Simulation summary

| formula | space group | case | method | result |
|---|---|---|---|---|
| α-lithium aluminum oxide | R-3m, no. 166 | biaxially strained by +0.75% in the (0001) plane | GGA-PBE | average electron effective mass 0.51 m0 |
| boron antimonide | - | isolated sheet | HSE | VBM depth below vacuum 4.75 eV |
| Fe3Ag2TeO8 | P-1, no. 2 | - | PBE+U | maximum spin magnetic moment on a single atom 4.260 μ_B |
| ordered Ga0.25Al0.75As | Cm, no. 8 | - | GLLB-SC | orientationally averaged effective hole mass (harmonic average) 0.289 m0 |